Simulation summary

[SevenNet-0+D3(BJ) (machine-learned potential)] ordered Hf0.25Zr0.75O2 in I-42m, uniaxially strained by +1% along [001]: strain-induced change in total energy = 0.760 meV per atom, uniaxial stress σ (positive in tension) = 2.142 GPa
[DFT-r2SCAN] CdSeMoO6, sheet, -1.5% biaxial strain in its plane: conduction-band effective mass = 1.74 mₑ
[DFT-r2SCAN] ordered InCaAs0.5Sb0.5 in P4mm (remark: doubtful: it includes the strain energy of another functional's geometry): E_form = -0.65 eV/atom
[DFT-PBE] trigonal I3Sb, ε_biax = +1% in the (0001) plane: calculated minimum direct band gap = 1.992 eV [lab value: unstrained I3Sb (R-3): band gap = 2.3 eV]
[MACE-MPA-0 (machine-learned potential)] O6SnSr2Zr in C2/m: bulk modulus = 145 GPa
[DFT-PBEsol] Mn2OSe in P-4m2, +2% biaxial strain in the (001) plane: relative change in the (001) interplanar spacing = -3.083 %
[DFT-r2SCAN] fluorite-type CoSi2, uniaxially strained by -3% along [111] (remark: without LO-TO splitting): top zone-centre optical mode = 371 1/cm
[RPBE] GaPSe4 in I-4: conduction-band effective mass = 1.36 mₑ
[DFT-PBEsol] CdCu in Fd-3m: electronic density of states near the Fermi level (within about 0.2 eV) = 0.260 states/eV per atom, mean Fermi speed = 13.60 10⁵ m/s
[DFT (LDA)] eta-AuSn4 in Ccce: electronic density of states near the Fermi level (within about 0.2 eV) = 0.454 states/eV per atom
[DFT-r2SCAN] ordered InP0.5As0.25Sb0.25 in Pm, ε = +1.5% along [001], all other strain components zero: strain-induced change in total energy = 2.077 meV per atom, uniaxial stress σ (positive in tension) = 1.529 GPa
[MACE-MPA-0 (machine-learned potential)] Ba2CaO9Ti3 in Cmm2: bulk modulus = 80 GPa
[HSE06@PBE] LaYAl2O6 in I-42m, -3% biaxial strain in the (001) plane, other dimensions held: calculated minimum direct band gap = 5.315 eV
[WC] Fe5NiTe6 in P-3m1: electronic density of states near the Fermi level (within about 0.4 eV) = 1.050 states/eV per atom, spin polarization around the Fermi energy = -36.22 %, largest local magnetic moment (spin contribution) = 1.950 Bohr magnetons
[DFT (LDA)] MoSeTe in P-6m2: E_form = -0.43 eV/atom
[DFT-PBEsol] Mg2SiGeO6 in Cm, +3.38% shear strain between [010] and [100]: average nearest-neighbour interatomic distance = 1.814 Å, shortest center-to-vertex distance in the Si coordination polyhedron = 1.634 Å, maximum distance from Si to its first-shell neighbors = 1.634 Å